First-principles data

Q: What does EAM (force field) give for the Co-Pt-Ni compound Co2PtNi2 in R-3m, no. 166?
A: The shear modulus (Hill average) is 61.68 GPa, the Young's modulus (Hill average) is 165.7 GPa, the elastic constant C11 is 274.5 GPa, the elastic constant C12 is 135.3 GPa, the elastic constant C13 is 116.1 GPa and the elastic constant C33 is 299.9 GPa.